Calculated properties

According to r2SCAN shifted to the HSE06 gap, RbAg2AsO4 in I-42m has a long-wavelength limit of the optical refractive index n∞ of 1.87, a clamped-ion dielectric permittivity ε(∞) of 3.51, a refractive index at 589 nm of 1.92, a long-wavelength refractive-index anisotropy of 0.034, a Δn at 589 nm of 0.039 and a direct absorption onset at α = 1 μm⁻¹ of 2.95 eV.
At the DFT (r2SCAN) level, Ga₃Ag₂Ba₂ in C2/m shows an interband part of Im ε(ω) at a photon energy of 0.5 eV of 43, an interband part of Im ε(ω) at a photon energy of 0.75 eV of 41, an interband part of Im ε(ω) at a photon energy of 1 eV of 35, an interband part of Im ε(ω) at a photon energy of 1.25 eV of 26, an interband part of Im ε(ω) at a photon energy of 1.5 eV of 22 and an interband part of Im ε(ω) at a photon energy of 2 eV of 17.
According to DFT (r2SCAN), Ac₂O₆S in C2/c has a principal component of the electric field gradient at the actinium site of -6.92 ×10²¹ V/m², a ηQ(Ac) of 0.37, a principal component of the electric field gradient at the sulfur site of 0.73 ×10²¹ V/m², a ηQ(S) of 0.36, a magnitude of CQ(S) of 1.22 MHz and a highest S NQR frequency of 0.622 MHz.
At the r2SCAN+U level, MgCr3(SO4)6 in R3 shows a distance to the convex hull of 13 meV per atom and a D_calc of 2.96 g/cm³.
At the DFT (r2SCAN) level, TaCu₃Se₃S in R3m shows a density-of-states mass of conduction electrons of 2.7 m_e, an effective density of states for electrons at T = 300 K of 1.1e+20 cm^-3, a CB1–CB2 separation of 0.46 eV, a hole effective mass mh* of 0.90 m_e, a valence band DOS mass of 1.1 m_e and a NV (300 K) of 2.9e+19 cm^-3.
At the r2SCAN+rVV10 level, C₁₃H₁₄BrNO₃ in C2 shows a 2p orbital population per N atom (occupied states) of 3.5, an occupied N 2p band center relative to the valence band maximum of -4.78 eV, a 4p orbital population per Br atom (occupied states) of 5.1 and an occupied Br 4p band center relative to the valence band maximum of -1.43 eV.
At the DFT (r2SCAN) level, Ga₅Rh₉Sr₄ in R-3m shows a 4d-projected local density of states at the Fermi level per eV per strontium atom of 0.22, a 4d-projected local density of states at the Fermi level per eV per rhodium atom of 0.60, a 4s-projected local density of states at the Fermi level per eV per gallium atom of 0.053 and a 4p-projected local density of states at the Fermi level per eV per gallium atom of 0.29.
At the DFT (r2SCAN) level, Ca₂MgB₂O₆ in R-3m shows a distance to the convex hull of 55 meV per atom, a cohesive energy of 6.21 eV atom⁻¹ and a D_calc of 3.18 g/cm³.
According to DFT (r2SCAN), ε-Fe2N-type W₂C has a bulk elastic modulus of 354 GPa.
At the r2SCAN+U level, CuNd₂O₄ in Cmce shows a net magnetic moment excluding 4f moments of 0.00 μB per formula unit.
According to DFT (r2SCAN), ordered Hf₀.₅Zr₀.₅Cu₃ in Pmm2 has a Fermi-level DOS including spin-orbit effects of 0.54 per eV per atom and an E_coh with spin-orbit coupling of 4.51 eV atom⁻¹.
At the DFT (r2SCAN) level, Pt₄Ce₂Si₂P in Cm shows a μ0M of 0.002 T and a spin polarization of the density of states at the Fermi level of 3 %.
At the DFT (r2SCAN) level, Mn₂As in P4/nmm shows a real part of the dielectric function at 633 nm of 6.4 and an imaginary dielectric function ε2(633 nm) of 17.
At the DFT (r2SCAN) level, FeCu4ZnAl2 in P4/mmm shows a 3p orbital population per Al atom (occupied states) of 3.0 and a normalized first moment of the occupied Al 3p projected density of states about EF of -3.97 eV.
At the DFT (r2SCAN) level, Sn₂Rh₄Ni₂B in I4/mmm shows a bulk elastic modulus of 209 GPa.
According to DFT (r2SCAN), Y₆CN₂S₃ in C2/m has a CIE L* of 49, an a* (CIELAB colour) of -11, a CIELAB b* (+ yellow, − blue) of -4 and a C* value in CIELAB color space of 12.